Calculated properties

Q: What does rev-vdW-DF2 give for the reaction Ru(PhEt)(chd)* → Ru(cyclo[C(CHCH3)CHCHCHCHCH])(chd)* + H* on Ru(0001) precovered with 5.0 O per nm² (1.59 nm² cell, PhEt: ethylbenzene, chd: 1,3-cyclohexadiene) (remark: this method missed its lab check on clean surfaces' barriers; any barrier to entering the layer is left out)?
A: The ETS − E(gas-phase reactant) is -1.43 eV.

Q: What does optB88-vdW//rev-vdW-DF2 give for the reaction SiO* → O* + Si* on Mo(110) precovered with 10.7 O per nm² (1.12 nm² cell) (remark: the same calculation in rev-vdW-DF2 missed its lab check on clean surfaces' barriers; the layer has a lower arrangement that the search missed; the saddle has no imaginary mode on a rigid slab; the layer rearranges into a higher form than its reference, and a lower one may exist; any barrier to entering the layer is left out)?
A: The ETS − E(gas-phase reactant) is -1.89 eV.

Task: estimate the RPBE//rev-vdW-DF2 result for the reaction Rh(acac)3* → Rh(acac)2* + acac* on Rh(111) precovered with 10.2 Si per nm² (1.57 nm² cell, acac: acetylacetonate) (remark: the saddle is mainly another motion than the bond's breaking).
Answer: ETS − E(gas-phase reactant) 0.68 eV